Computed values

Task: estimate the r2SCAN+SOC result for a sheet of SnGeBi4Te8.
Answer: valence band maximum below the vacuum level 5.0 eV

Q: What does r2SCAN+SOC give for SrCa2Zn2Ga2 (space group R-3m)?
A: The N(E) within ~0.2 eV of EF is 0.348 states/eV per atom.

Q: What does PBEsol give for V substituting for Nb (site 1 of 2) in TiNb3Mo4 (space group Pmmm) (1 in 12)?
A: The substitution energy E_sub is 0.2 eV.

Task: estimate the HSE06 result for substitutional cobalt on the nickel site (4-fold site) in AuNi5Te8 (space group I-4m2) (1 out of 10).
Answer: substitution energy E_sub 1.2 eV